Simulation summary

We ran GGA-PBEsol on a neutral N vacancy (site 4 of 4) in Zr3Ti4N7 in C2/m (42-atom cell, from the pure elements) and found that its defect formation enthalpy ΔHf is 3.1 eV.
When a neutral lattice vacancy (V_Si) (site 1 of 2) in R8 elemental silicon in R-3 (relative to the pure elements, supercell of 32 atoms) is calculated with optB88-vdW (remark: doubtful: it includes the strain energy of another functional's geometry), the defect formation enthalpy ΔHf is 2.5 eV.
When a neutral S vacancy (site 2 of 6) in WTaS3Se in P3m1 (36-atom cell, from the pure elements) is calculated with r2SCAN+D3(BJ), the defect formation enthalpy ΔHf is 4.0 eV.
In the lab, Rh (Fm-3m) shows a vacancy formation energy of 1.71 eV. We ran MACE-MPA-0 (machine-learned potential) on a neutral lattice vacancy (V_Rh) in elemental rhodium (relative to the pure elements, supercell of 27 atoms) and found that its defect formation enthalpy ΔHf is 1.9 eV.
When a neutral O monovacancy (V_O) (site 1 of 3) in ditantalum pentoxide in Cmmm (-1% biaxial (001) strain, 28-atom supercell, Ta-rich conditions) is calculated with r²SCAN (remark: doubtful: it includes the strain energy of another functional's geometry), the defect formation enthalpy ΔHf is 1.9 eV.
We ran LDA on a neutral Si-on-Ge antisite (Si_Ge) in SnGeSiN4 in P21/m (relative to the pure elements, supercell of 28 atoms) and found that its defect formation enthalpy ΔHf is -2.4 eV.
When a neutral Ge-on-Si antisite (Ge_Si) (site 5 of 12) in ordered Sn0.0625Ge0.1875Si0.75 in P1 (relative to the pure elements, supercell of 32 atoms) is calculated with GGA-PBEsol, the defect formation enthalpy ΔHf is 0.0 eV.
When a neutral In-on-Al antisite (In_Al) in InGaAl2Sb4 in I-42m (relative to the pure elements, supercell of 32 atoms) is calculated with PET-MAD-S 1.6 (machine-learned potential), the defect formation enthalpy ΔHf is 0.1 eV.
We ran GGA-PBE on a neutral H interstitial in ScAl2N3 in P-3m1 (36-atom cell, from the pure elements) and found that its defect formation enthalpy ΔHf is 1.9 eV.
When a neutral Ti monovacancy (V_Ti) in ordered Hf0.5Ti0.5Ga2 in I-4m2 (relative to the pure elements, supercell of 24 atoms) is calculated with GGA-PBEsol, the defect formation enthalpy ΔHf is 1.9 eV.
We ran GGA-PBEsol on a neutral H interstitial defect (H_i) in tetratantalum hafnium pentacarbide in C2/m (relative to the pure elements, supercell of 30 atoms) and found that its defect formation enthalpy ΔHf is 1.7 eV.
When a neutral H interstitial defect (H_i) in yttrium orthoniobate in P2/c (relative to the pure elements, supercell of 24 atoms) is calculated with revPBE (remark: doubtful: it includes the strain energy of another functional's geometry), the defect formation enthalpy ΔHf is 2.0 eV.
We ran MACE-MPA-0 (machine-learned potential) on a neutral Cd-on-Sn antisite (Cd_Sn) in Cd2SnS3 in P-3m1 (relative to the pure elements, supercell of 24 atoms) and found that its defect formation enthalpy ΔHf is -0.2 eV.
When a neutral O interstitial defect (O_i) in CGeSi14 in P-4m2 (relative to the pure elements, supercell of 32 atoms) is calculated with MACE-MPA-0 (machine-learned potential) (remark: doubtful), the defect formation enthalpy ΔHf is -2.9 eV.
We ran PET-OMat-S (machine-learned potential) on a neutral Se monovacancy (V_Se) (site 4 of 6) in HfSnPtSe6 in P3m1 (relative to the pure elements, supercell of 36 atoms) (remark: doubtful: it includes the strain energy of another functional's geometry) and found that its defect formation enthalpy ΔHf is 3.4 eV.
We ran PET-OMat-S (machine-learned potential) on a neutral W vacancy (next to 2 Mo, 1 S and 5 Te) in W3MoS4Te4 in Pm (24-atom cell, from the pure elements) (remark: doubtful: it includes the strain energy of another functional's geometry) and found that its defect formation enthalpy ΔHf is 1.7 eV.
When a neutral Te vacancy (next to 6 Ge) in YGe2SbTe5 in P3m1 (36-atom cell, from the pure elements) is calculated with MACE-MPA-0 (machine-learned potential) (remark: doubtful: it includes the strain energy of another functional's geometry), the defect formation enthalpy ΔHf is 2.2 eV.
When a neutral Se vacancy in BiSeCl in Pnma (24-atom cell, from the pure elements) is calculated with PBE+D3 (remark: doubtful: it includes the strain energy of another functional's geometry), the defect formation enthalpy ΔHf is 1.6 eV.
When a neutral Al-on-Y antisite in InYAl2N4 in P-42m (32-atom cell, from the pure elements) is calculated with GGA-PBEsol, the defect formation enthalpy ΔHf is -0.2 eV.
We ran r²SCAN on a neutral Br interstitial in SrHBr in P4/nmm (24-atom cell, from the pure elements) (remark: doubtful: a label or description may not fit the structure that was computed) and found that its defect formation enthalpy ΔHf is 0.8 eV.
When a neutral Mn monovacancy (V_Mn) in manganous sulfide in R-3m (supercell of 28 atoms, under manganese-rich conditions) is calculated with MACE-MPA-0 (machine-learned potential), the defect formation enthalpy ΔHf is -0.3 eV.
When a neutral Si monovacancy (V_Si) in HfZr3Si4S4 in I4mm (relative to the pure elements, supercell of 24 atoms) is calculated with r2SCAN+rVV10 (remark: doubtful: it includes the strain energy of another functional's geometry), the defect formation enthalpy ΔHf is 2.2 eV.
We ran GGA-PBEsol on a neutral As-on-Mg antisite (As_Mg) (site 1 of 7) in Mg10InAs in Amm2 (relative to the pure elements, supercell of 36 atoms) and found that its defect formation enthalpy ΔHf is -0.6 eV.
We ran GGA-PBEsol on a neutral Ru-on-Si antisite (next to 4 Ir) in RuIr2Si6 in P-3m1 (36-atom cell, from the pure elements) and found that its defect formation enthalpy ΔHf is 1.2 eV.
We ran GGA-PBE on a neutral Pb monovacancy (V_Pb) in Na2MgPb in P63/mmc (relative to the pure elements, supercell of 32 atoms) and found that its defect formation enthalpy ΔHf is 1.9 eV.
We ran PBE+D4 on a neutral Al vacancy (next to 6 Al, 1 Cd and 3 Cu) in Cu3CdAl8 in Cmmm (24-atom cell, from the pure elements) (remark: doubtful: it includes the strain energy of another functional's geometry) and found that its defect formation enthalpy ΔHf is 0.8 eV.
We ran r²SCAN on a neutral Li interstitial in hexagonal LaCl3 in P63/m (24-atom cell, La-rich) and found that its defect formation enthalpy ΔHf is -0.1 eV.
When a neutral S monovacancy (V_S) (site 1 of 3) in ordered ZrS1.5Se0.5 in P3m1 (relative to the pure elements, supercell of 24 atoms) is calculated with PBE+D3(BJ), the defect formation enthalpy ΔHf is 2.1 eV.
When a neutral Zr-on-Hf antisite (Zr_Hf) (8-fold site) in ordered Hf0.75Zr0.25O2 in I-42m (relative to the pure elements, supercell of 24 atoms) is calculated with MACE-MPA-0 (machine-learned potential), the defect formation enthalpy ΔHf is 0.6 eV.
We ran GGA-PBE on a neutral Li interstitial defect (Li_i) in NbWS2Se2 in P-6m2 (relative to the pure elements, supercell of 24 atoms) (remark: doubtful: it includes the strain energy of another functional's geometry) and found that its defect formation enthalpy ΔHf is -1.3 eV.
When a neutral Hg-on-I antisite (Hg_I) in Hg2AsI in R3m (relative to the pure elements, supercell of 28 atoms) is calculated with r²SCAN, the defect formation enthalpy ΔHf is 2.2 eV.
When a neutral Al monovacancy (V_Al) (next to 8 Al, 2 Nb and 2 W) in NbWAl6 in P4/mmm (relative to the pure elements, supercell of 32 atoms) is calculated with MS2 (remark: doubtful: it includes the strain energy of another functional's geometry), the defect formation enthalpy ΔHf is 1.3 eV.